First-principles data

Formula	Space group	System	Theory	Remark	Defect formation enthalpy ΔH$_f$ [eV]
6H-silicon carbide	-	neutral Si$_{C}$ (site 1 of 3), 48-atom host supercell, C-rich regime	GGA-PBEsol	-	5.1
YSc$_6$InN$_8$	Cmmm	neutral In$_{Sc}$ (site 2 of 3), relative to the pure elements, supercell of 32 atoms	GGA-PBEsol	doubtful: it includes the strain energy of another functional's geometry	4.6
rock-salt yttrium bismuthide	Fm$\bar{3}$m	neutral Y$_{i}$, 32-atom host supercell, Y-rich regime	MACE-MPA-0 (machine-learned potential)	-	2.9
ordered Ta$_{0.5}$Nb$_{0.5}$N	P$\bar{6}$m2	neutral V$_{N}$, relative to the pure elements, supercell of 48 atoms	GGA-PBE	doubtful: it includes the strain energy of another functional's geometry	2.6
dhcp Al	P63/mmc	neutral Al vacancy (site 1 of 2), 48-atom cell, from the pure elements	GGA-PBEsol	-	0.6
Sb$_2$SeTe$_2$	P1	neutral Te$_{Se}$ (6-fold site), relative to the pure elements, supercell of 30 atoms	PBE+D3	doubtful: it includes the strain energy of another functional's geometry	0.4
Pb$_5$Sb	R32	neutral V$_{Pb}$ (next to 10 Pb and 2 Sb), 24-atom host supercell, Pb-rich regime	SCAN	doubtful: it includes the strain energy of another functional's geometry	0.2
osbornite (titanium nitride)	-	neutral V$_{Ti}$, 32-atom host supercell, Ti-rich regime	DFT-LDA	doubtful: it includes the strain energy of another functional's geometry	4.4
eta2-AlCu	C2/m	neutral V$_{Al}$ (next to 6 Al and 6 Cu), 30-atom host supercell, Cu-rich regime	GGA-PBEsol	-	0.7
ordered ZnS$_{0.5}$Se$_{0.5}$	R3m	neutral V$_{S}$, relative to the pure elements, supercell of 28 atoms	GGA-PBEsol	-	3.7
NaTiO$_2$	R3m	neutral V$_{Ti}$, relative to the pure elements, supercell of 28 atoms	MACE-MPA-0 (machine-learned potential)	-	1.0
HfTe$_2$ (hafnium ditelluride)	P$\bar{3}$m1	neutral F$_{i}$, 27-atom host supercell, Hf-rich regime	PET-MAD-S 1.6 (machine-learned potential)	doubtful: it includes the strain energy of another functional's geometry	-2.0
ordered Ga$_{0.5}$Al$_{0.5}$P	R3m	neutral V$_{P}$ (next to 3 Al and 1 Ga), relative to the pure elements, supercell of 28 atoms	GGA-PBEsol	-	4.0
Pb2SnTiO6	P4mm	neutral Sn-on-Ti antisite, 40-atom cell, from the pure elements	PET-OMAD-S (machine-learned potential)	-	4.9
Cd$_3$Be$_3$S$_5$Se	P3m1	neutral V$_{Be}$ (site 3 of 3), relative to the pure elements, supercell of 36 atoms	GGA-PBEsol	-	3.9
Ti$_2$CSn MAX phase	P6$_3$/mmc	neutral H$_{i}$, relative to the pure elements, supercell of 32 atoms	DFT-LDA	doubtful: it includes the strain energy of another functional's geometry	0.3
ordered Si$_{2.5}$Ge$_{0.5}$C$_2$	I$\bar{4}$	neutral H$_{i}$, relative to the pure elements, supercell of 40 atoms	PET-MAD-S 1.6 (machine-learned potential)	-	1.7
YNi2B2C	I4/mmm	neutral Ni vacancy, 30-atom cell, from the pure elements	GGA-PBEsol	-	2.4
ordered AlTe$_{0.25}$Se$_{0.5}$S$_{0.25}$	P3m1	neutral V$_{S}$, relative to the pure elements, supercell of 32 atoms	PBEsol+D3	doubtful: it includes the strain energy of another functional's geometry	4.0
ZrS$_2$ (zirconium disulfide)	-	neutral V$_{Zr}$ in a sheet, 36-atom host supercell, Zr-rich regime	r²SCAN	doubtful: it includes the strain energy of another functional's geometry	7.7
Ni$_2$CuAl$_3$	Cmmm	neutral Ni$_{Cu}$, relative to the pure elements, supercell of 24 atoms	GGA-PBE	doubtful: it includes the strain energy of another functional's geometry	-1.0
SiS2-type beryllium chloride	-	neutral Be$_{i}$, 30-atom host supercell, Be-rich regime	rev-vdW-DF2	-	2.7
Na$_2$MnCoAs$_2$	P$\bar{4}$m2	neutral N$_{i}$, relative to the pure elements, supercell of 24 atoms	GGA-PBE	doubtful	1.2
PtTe$_2$ (platinum ditelluride)	P$\bar{3}$m1	neutral Pt$_{Te}$, 27-atom host supercell, Pt-rich regime	r²SCAN	doubtful	0.2
Ni$_3$Al$_4$	P$\bar{1}$	neutral V$_{Ni}$ (8-fold site), 35-atom host supercell, Al-rich regime	PW91	doubtful: it includes the strain energy of another functional's geometry	0.4
LaMnSi2	Cmcm	neutral Si vacancy (3-fold site), 32-atom cell, from the pure elements	PET-OMat-S (machine-learned potential)	-	0.9
ordered Hf$_{0.5}$Zr$_{0.5}$N	P4/mmm	neutral Zr$_{Hf}$, (001) biaxial strain ε = -0.8%, 32-atom cell, relative to the pure elements	PET-OMat-S (machine-learned potential)	-	0.0
Al$_2$O$_3$ (alumina)	R$\bar{3}$	neutral H$_{i}$, 40-atom host supercell, O-rich regime	revPBE	doubtful: it includes the strain energy of another functional's geometry	5.0
CuAu-ordered GaP$_{0.5}$As$_{0.5}$	-	neutral V$_{P}$, relative to the pure elements, supercell of 32 atoms	MACE-MPA-0 (machine-learned potential)	-	2.8
GeSb$_2$Se$_4$	R3m	neutral V$_{Sb}$ (site 2 of 2), relative to the pure elements, supercell of 28 atoms	rev-vdW-DF2	-	1.1
2H-tin disulfide	-	neutral S$_{Sn}$, in-plane strain: +1% biaxial, plane: (0001), cell size: 27 atoms, μ_Sn at the Sn-rich limit	r2SCAN+D3(BJ)	doubtful: it includes the strain energy of another functional's geometry	4.4
HfTaCN	P1	neutral V$_{C}$ (next to 1 Hf and 5 Ta), relative to the pure elements, supercell of 24 atoms	MACE-MPA-0 (machine-learned potential)	-	1.2